Within MACE-MPA-0 (machine-learned potential), NbTiO4 (space group P4/mmm) is found to have a volume of 10.2 Å3/atom.
Within DFT-LDA, MnCoSn (space group P63/mmc) is found to have a volume of 13.7 Å3/atom.
trigonal Se (space group P3221, trigonal) (under 4 GPa) was studied in PET-MAD-S 1.6+D3(BJ) (machine-learned potential) (remark: without LO-TO splitting), where its highest optical phonon frequency at Γ equals 214 1/cm. Measurements on Se (trigonal selenium, P3121) at ambient pressure find a highest zone-centre phonon of 237 cm⁻¹ (single crystal, A1, Raman).
Within HSE06 hybrid DFT, orthorhombic Pb2TiSnO6 (lead titanium tin oxide) (space group Pmm2, orthorhombic) is found to have a calculated Eg^dir of 3.400 eV.
Within HSE06@PBE, trigonal GeHfO8Si2 (space group P3m1, trigonal) is found to have a calculated bandgap energy of 5.95 eV.
tetragonal CaAgCoAs2 (calcium silver cobalt arsenide) (space group I-4m2, tetragonal) (under biaxial strain of -1.5% in the (001) plane, other dimensions fixed) was studied in GGA-PBE, where its average nearest-neighbor distance equals 2.652 Å, its min. Co–1NN distance equals 2.519 Å and its longest center-to-vertex distance in the Co coordination polyhedron equals 2.519 Å.
orthorhombic PtPd5Si3 (platinum palladium silicide) (space group Amm2, orthorhombic) was studied in GGA-PBE, where its E_form equals -0.66 eV/atom.
Within rev-vdW-DF2, cubic intermetallic Li2AuSn (space group F-43m, cubic) ((111) biaxial strain, ε = -1.2%) is found to have an electronic DOS in a window of about ±0.2 eV centered on the Fermi energy of 0.253 states/eV per atom, an average band velocity magnitude at EF of 10.55 10⁵ m/s, a strain-induced change in total energy of 2.203 meV per atom and an average in-plane normal stress (+ tensile, − compressive) of -1.631 GPa.